DFT results

CuSn3O4 (space group Pmm2) by TASK → average DOS within approximately ±0.2 eV of the Fermi level 0.188 states/eV per atom
TaNb6Au (space group Pm-3) by r²SCAN+SOC (remark: doubtful: the average over energy may be far from the value at the Fermi level itself, and can even change the other way) → average DOS within approximately ±0.2 eV of the Fermi level 1.270 states/eV per atom